DFT results

Task: estimate the DFT (LDA) result for BaNbO3 (Cmmm) (on the lattice of SrNbO3).
Answer: DOS near EF (about ±0.4 eV) 0.231 states/eV per atom

Q: What does DFT (LDA) give for ordered MoSe0.5Te1.5 (#6) (+3% [100] uniaxial strain)?
A: The V/N is 23.2 Å³/atom.

Task: estimate the DFT (LDA) result for ordered AlP0.5As0.25Sb0.25 (#160) (remark: doubtful: the gap is so narrow that the bands may be inverted).
Answer: directionally averaged hole effective mass (harmonic mean) 0.270 m_e

Task: estimate the HSE03 result for SnInMg6 (#123).
Answer: V/N 22.4 Å³/atom

Task: estimate the DFT-r2SCAN result for PtPdSr2As2 (#7).
Answer: V/N 23.3 Å³/atom

Task: estimate the DFT-r2SCAN result for gamma'-molybdenum monocarbide (#194) (pressurized to 4 GPa).
Answer: lowest ω_opt(Γ) (< 0 if imaginary) 149.8 cm⁻¹

Task: estimate the DFT-r2SCAN result for In2NAs (#156).
Answer: lattice parameter a 3.889 Å, cell parameter along the c axis 6.563 Å, ρ 6.155 g/cc, mean nearest-neighbour distance 2.297 Å, shortest bond length from In to its first coordination sphere 2.167 Å and maximum first-shell bond length around indium 2.312 Å

Q: What does PET-OMAD-S+D3(BJ) (machine-learned potential) give for HfAgYS4 (#74)?
A: The ΔEf is -1.57 eV per atom.

Task: estimate the AM05 result for Cu4Pd (#87).
Answer: ΔEf -0.07 eV per atom

Q: What does DD-RSH-CAM give for YLiK2I6 (#146)?
A: The theoretical smallest valence-to-conduction band gap at the same k-point is 5.654 eV.

Q: What does HSE12s+SOC give for L10 PtV (+2% biaxial strain in (001), no Poisson relaxation)?
A: The DOS near EF (about ±0.2 eV) is 0.469 states/eV per atom, the average electron speed at the Fermi level is 6.295 10⁵ m/s, the ΔE vs. the undeformed cell is 21.63 meV atom⁻¹ and the average of the two in-plane principal stresses (tension taken as positive) is 12.03 GPa.

Q: What does OFR2 give for AgBTe2 (#122)?
A: The V/N is 23.8 Å³/atom.